Simulation summary

At the r2SCAN+rVV10 level, MoOCl4/a-SiO2 with 4.1 surface Si-CH3 groups per nm² (adsorbed without dissociation, 0.69/nm²) (remark: one small patch, and a learned potential made the glass) shows a shortest non-bonded adsorbate Mo to surface H distance of 3.25 angstrom, a largest Mo-Cl bond length change upon adsorption of 0.017 angstrom and a largest Mo-O bond length change upon adsorption of 0.002 angstrom.